Calculated properties

| Compound | Space group | System | Functional | Remark | Result |
|---|---|---|---|---|---|
| a-InGaZnO4 | - | O atom (neighbours Ga at 1.84 Å (which has 4 O), Ga at 1.90 Å (4 O), In at 2.24 Å (4 O); 3.72 Å from the defect) at an O vacancy holding one H (charge 0; as H on metal; the missing O was bonded to 3 In and 1 Zn; nearest metals Zn at 1.8 Å, In at 1.9 Å, In at 2.3 Å, In at 2.3 Å and Ga at 3.5 Å) | HSE06 on r2SCAN geometries | a learned potential made the glass; it may ionize in a larger cell; this form is never the stable one in HSE06 | atomic s spin population ρ_s in the PAW sphere 0.007 electrons; spin-up minus spin-down p occupancy of the atom's PAW sphere 0.030 electrons |
| HfSiO4 | I41/amd | complex of a lanthanum dopant on a hafnium site and an oxygen-site vacancy (La_{Hf}–V_{O}), charge -2, spin 1/2, about Cs symmetry, nucleus: Si with 3 O at 1.70 to 1.72 Å, 2.99 Å from the atom with the most spin | r2SCAN on HSE06 geometries | - | Voronoi atomic spin population ρ 0.131 electrons |
| TiB2 | P6/mmm | AlB2-type, (10-10)[-12-10] shear, other stress components relaxed | GGA-PBEsol | the same calculation in r2SCAN missed its lab check | theoretical shear strength at the first true-stress peak 69.5 GPa |
| atomic boron on the (111) surface of ferromagnetic nickel | - | 2.1 B/nm², most stable site | r2SCAN+rVV10 on rescaled rev-vdW-DF2 geometries | the same calculation in rev-vdW-DF2 missed its lab check on pure metals | E_ad of B with μ_B = E(BH3) − (3/2) E(H2) (gas-phase molecules, negative if exothermic) -0.40 eV |
| SiC | P63mc | cleavage on the (10-10) plane, 6H polytype, a cut that shares one atomic plane's atoms between the two sides, with Si and C outermost on both sides | HSE06 on r2SCAN geometries | not checked against measurements; may be of another magnetic state; may depend on the slab's thickness | Griffith work of fracture after relaxation in a 1×1 in-plane cell (both fracture surfaces together) 6.84 J/m2 |
| Si(001)-(2×1):H surface with SB steps of the rebonded type, bare only at the reaction site | - | reaction SiH3Cl(g) → SiH2Cl* + H* (dissociative adsorption) at the two atoms of the upper terrace's last dimer (bare Si and bare Si), 4.73 nm² surface cell | r2SCAN+rVV10 | - | zero-point correction to E_a from the adsorbed state -0.01 eV; zero-point correction to E_TS, with the separated reactants as the zero of energy 0.00 eV; ZPE(adsorbed state before reaction) − ZPE(separated reactants) 0.01 eV; ΔE_ZPE of the product state, referenced to the separated reactants 0.03 eV |
| the reaction Si3H8* → SiH3SiHSiH3* + H* on Si-terminated NiSi2(111) precovered with 15.6 Ni per nm² | - | 1.15 nm² cell | harmonic transition-state theory on RPBE//rev-vdW-DF2 | the barrier may be far too high, as the path may not begin at the reactant's lowest pose | common logarithm of the reaction probability per molecule striking the surface from the gas at 300 °C 0.0 |
| Nb_Pt in PtSi(011) (Si-terminated, site depth 1.0 Å) | - | b < a < c setting | rev-vdW-DF2 | this method missed its lab check on pure metals | Nb-for-Pt substitution energy vs. solid niobium and platinum 1.18 eV; E_seg (vs. equivalent site 4.0 Å deep, negative when this site is preferred) 0.38 eV |
| amorphous oxide with a metal composition of In:Ga:Zn = 3:2:1 | - | O atom (bonded to 3 In at 2.04 to 2.10 Å), quenched structure 3, no defects | r2SCAN with semicore states | such values missed their lab check; a learned potential made the glass | NQCC C_Q for ¹⁷O 5.50 MHz |
| copper impurity in the Σ = 5 (001) twist grain boundary of bcc molybdenum | - | dopant on Mo site, 1.01 dopant atoms/nm² | LAK + Landauer transport | the same calculation in r2SCAN missed its lab check on pure metals' clean boundaries; may not be converged | solute-induced increase in specific grain boundary resistance 0.020 fΩ m²; resistance–area product (RA) 1.20 fΩ m²; average electron reflection coefficient 59.0 %; areal Landauer conductance 0.4900 ×10¹⁵ S/m² |
| TiSi2O6 (amorphous) | - | reaction Ti-O + NH3 → Ti-NH2 + H-O of one molecule with one Ti-O bond, at a typical Ti–O–Ti linkage of 120°, breaking bond 1.79 Å, target Ti bonded to 5 O, leaving O to 2 Ti | rev-vdW-DF2 on r2SCAN+rVV10 geometries | barely checked against measurements; a learned potential made the glass; probably about 0.2 eV too low, to judge by coupled cluster on molecules; the search is unsure in glasses with a metal; the attacked bond doesn't fully break; a higher saddle may lie on the way | transition-state energy relative to the gas-phase molecule and pristine glass 1.22 eV |
| monoclinic HfO2 | P21/c | complex of a scandium dopant on a hafnium site and an interstitial copper atom (Sc_{Hf}–Cu_{i}), N↑ − N↓ equivalent to 0 μB at q = +2 and 1 μB at q = +1 | DD-r2SCAN | such values missed their lab check | Franck–Condon shift d_FC in charge state +2, from the geometry of charge state +1 1.06 eV; mean number of phonons emitted (Huang–Rhys factor) on relaxing in charge state +2 from the charge +1 geometry 21; effective harmonic phonon energy of the q = +2 potential energy curve in the +2/+1 configuration coordinate diagram 44 meV; Franck–Condon shift d_FC in charge state +1, from the geometry of charge state +2 1.17 eV; mean number of phonons emitted (Huang–Rhys factor) on relaxing in charge state +1 from the charge +2 geometry 24; effective harmonic phonon energy of the q = +1 potential energy curve in the +2/+1 configuration coordinate diagram 43 meV |
| Cu | Fm-3m | (100) cleavage through a layer of substitutional Ti on Cu sites, 3.92 Ti atoms/nm² (1 per 4 primitive surface cells), charge-neutral supercell, cleaved between atomic layers 1.79 Å apart | r2SCAN meta-GGA | - | largest local moment μ_max for a cleavage gap opened by 0.45 Å without relaxation 0.67 μ_B; largest local moment μ_max for a cleavage gap opened by 0.65 Å without relaxation 0.75 μ_B; largest local moment μ_max for a cleavage gap opened by 0.9 Å without relaxation 0.82 μ_B; largest local moment μ_max for a cleavage gap opened by 1.4 Å without relaxation 0.90 μ_B; largest local moment μ_max for a cleavage gap opened by 2.2 Å without relaxation 0.99 μ_B; maximum atomic moment m_max in the large-separation limit of rigid cleavage 1.04 μ_B |
| amorphous In-Ga-Zn oxide (In:Ga:Zn = 1:4:1) | - | In atom (bonded to 7 O at 2.07 to 2.50 Å), defect-free, quenched sample 5 | r2SCAN with semicore states | such values missed their lab check, which had only other elements; a learned potential made the glass | indium-115 quadrupolar coupling C_Q 182 MHz |
| bare W(110) | - | one impact of a neutral 5 eV Cl atom, incident along the normal, on a line that passes 0.87 Å from W at the top and 0.84 Å from W 2.1 Å below the top, slab at 0 K, depths below the host's highest atom, negative above it | r2SCAN molecular dynamics | one trajectory, not a mean | depth coordinate of the projectile at time 1.3 fs -3.47 Å; depth coordinate of the projectile at time 11.4 fs -2.84 Å; depth coordinate of the projectile at time 20.9 fs -2.21 Å; depth coordinate of the projectile at time 32.9 fs -1.51 Å; depth coordinate of the projectile at time 34.9 fs -1.46 Å; depth coordinate of the projectile at time 46.4 fs -1.52 Å |
| elementary step SiH3N(C(CH3)(NCH(CH3)2))(CH(CH3)2)* → SiH2N(C(CH3)(NCH(CH3)2))(CH(CH3)2)* + H* over Co(0001) | - | - | optB88-vdW//rev-vdW-DF2 | the same calculation in rev-vdW-DF2 missed its lab check; a lower, chelated state may have been missed; the path may rise further; it probably has a faster way to split; only an estimate, as no saddle converged; further bonds break past the saddle | energy barrier for the surface reaction from the adsorbed initial state 0.14 eV |
| wurtzite AlN | P63mc | Zn on Al's site next to a vacancy of N, charge +2, atom: Zn with 3 N at 1.93 to 1.94 Å, part of the defect | PBEsol ΔSCF on r2SCAN geometries | such values missed their lab check, which had only other elements | ΔE_B(Zn 2p) relative to Zn_Al (q = -1) 2.19 eV |
| Pt(111) (clean surface) | - | ordered monolayer of the carboxylic acid C7HF5O2 (R-COOH → RCOO* + ½ H2, R = pentafluorophenyl), molecular coverage 4.28 nm⁻², 2 per periodic cell | rev-vdW-DF2 | not checked against measurements | energy change per molecule on reaction of the gas with the uncoated surface (negative if energy is released) -0.77 eV; reaction energy per unit area relative to the uncoated surface and gas-phase molecules (negative = favorable) -3.3 eV/nm²; Φ_bare 5.99 eV |
| ZrCpCl adsorbed on Al-terminated D023-ZrAl3(110) | - | - | optB88-vdW//rev-vdW-DF2 | the same calculation in rev-vdW-DF2 missed its lab check | formation energy relative to Zr(s), CH4(g), HCl(g) and H2(g) 1.61 eV |
| amorphous oxide with a metal composition of In:Ga:Zn = 5:1:3 | - | 40 In atoms, quenched structure 5, no defects | r2SCAN with semicore states | such values missed their lab check, which had only other elements; a learned potential made the glass | mean absolute ¹¹⁵In quadrupolar coupling constant C_Q over all sites 223 MHz; mean absolute ¹¹⁵In C_Q of the 19 InO5 sites 262 MHz; mean absolute ¹¹⁵In C_Q of the 19 InO6 sites 189 MHz |
| CdTe (F-43m) with Na on 3.12% of the Cd sites (4.5×10²⁰ cm⁻³) | - | periodic array of neutral dopants, at the undoped r2SCAN+rVV10 lattice, no spin-orbit coupling | HSE06 on r2SCAN geometries | not checked against measurements | doped-to-undoped band velocity ratio at the Fermi surface, corrected for supercell band folding 0.96; Bloch spectral weight of the unfolded band at the Fermi level E_F 94 %; proportion of the band's wavefunction weight on Na sites at E = E_F 0.1 %; projection of the pristine host band onto the atom the dopant replaces, at the Fermi surface 0.5 % |
| BeO | P63mc | wurtzite phase, under pure shear stress on the (0001) plane in the [2-1-10] direction | r2SCAN meta-GGA | not checked against measurements | engineering shear strain γ at the ideal shear strength 31.5 % |
| one chlorine atom introduced into the amorphous TiN structure | - | in one cell, at the highest saddle of the easiest endless path, with nearby atoms Ti 2.34, Ti 2.39, Ti 2.44, N 2.55, N 2.60, Ti 2.62, N 2.68, Ti 2.97 Å away | r2SCAN meta-GGA | a learned potential made the glass; no mode is imaginary here, as the unstable one also moves the host | lowest of the three local vibrational mode (LVM) frequencies of Cl in the frozen host 268 cm-1; Cl vibrational frequency (host atoms fixed, middle of three modes) 303 cm-1; highest of the three local vibrational mode (LVM) frequencies of Cl in the frozen host 343 cm-1 |
| reaction Ru(C6H6)(chd)* → Ru(chd)* + C6H6* on Ru(10-15) precovered with 1.2 chd per nm² | - | 1.69 nm² cell, chd: 1,3-cyclohexadiene | harmonic transition-state theory on rev-vdW-DF2 | this method missed its lab check on clean surfaces' barriers; DFT didn't follow the whole path; may be too fast, as any rise to the separated fragments isn't counted | log10(s_r) at 300 °C, with s_r the reactive sticking coefficient without blocking by the layer 0.0 |
| an O vacancy in amorphous In-Ga-Zn oxide (In:Ga:Zn = 1:1:2) | - | 162-atom sample no. 4 | HSE06 hybrid DFT | a learned potential made the glass; not checked against measurements; corrected for the glass's own relaxation | E_m (long-range, from the deepest site), q = +2 1.23 eV |
| (101)-oriented alpha-cristobalite SiO2 with 4.9 Q3 Si-OH surface sites per nm² | - | band of the bend of SH bonded to Hf (mixed with the torsion of OH bonded to Si; one mode per cell) at the reacting site after the step O-HfBr3* + H2S → O-HfBr2(SH)* + HBr (earlier: HfBr4 binds at O-H and loses Br as HBr), cell area 1.6 nm² | r2SCAN+rVV10 | not checked against measurements; the product may have lower forms | IR intensity per cell from the dynamic dipole normal to the surface 0.3 km/mol |
| dissociation of adsorbed Ni(CH2CHCH2)2 into adsorbed Ni(CH2CHCH2)(CH2CHCH) and an adsorbed H atom on Ni-terminated δ-Ni2Si(100) (axes b < a < c) | - | - | harmonic transition-state theory on rev-vdW-DF2 | this method missed its lab check on barriers | log10 k_fwd (s⁻¹) at 200 °C 6.2; log10 k_fwd (s⁻¹) at 300 °C 7.4; log10 k_fwd (s⁻¹) at 400 °C 8.2 |
| Mo2C | Pbcn | S bound to the Mo vacancy | PBEsol on rescaled r2SCAN geometries | not checked against measurements; the lowest interstitial has a host atom off its site, which may take a high barrier to reach; in the undisturbed crystal it would dissolve less, bind to vacancies more strongly and perhaps move faster | log10 of the vacancy-to-host-atom ratio at which half of the sulfur is trapped at 100 °C -41.9; log10 of the vacancy-to-host-atom ratio at which half of the sulfur is trapped at 400 °C -23.3; log10 of the vacancy-to-host-atom ratio at which half of the sulfur is trapped at 800 °C -14.7 |
| gaseous AsHF2 | - | name: difluoroarsine | binary-encounter-Bethe (BEB) theory on G0W0 levels//ωB97X-D3(BJ) | this method missed its lab check | σ_max (total electron-impact ionization) 5.95 Å² |
| gaseous Ru(NH2)(hfac)(CO) | - | name: amido(carbonyl)(hexafluoroacetylacetonato)ruthenium | ωB97M-V//ωB97X-D3(BJ) | not checked against measurements; a ground state's spin is unsure | EA_adiab 2.30 eV |
| elementary step CCHCHCHC* → CCHCHCC* + H* over Al/Ir-terminated IrAl(110) with 15.6 Al adatoms per nm² | - | surface cell area 1.02 nm² | rev-vdW-DF2 | not checked against measurements; the surface itself rearranges | reaction energy for separately adsorbed reactants and products 0.75 eV |
| GaN(10-10) surface with each top-layer Ga capped by one NH2 and each top-layer N by one H | - | band of the antisymmetric C-H stretch of CH3 bonded to Si (6 modes per cell) at the reacting site after the step N-H* + SiMe3(NMe2) → N-SiMe3* + HNMe2, cell area 1.0 nm² | r2SCAN+rVV10 | the product may have lower forms | average length of the stretching bonds 1.095 Å; longitudinal interatomic force constant (Cartesian IFC) of the bond 29.9 eV/Å² |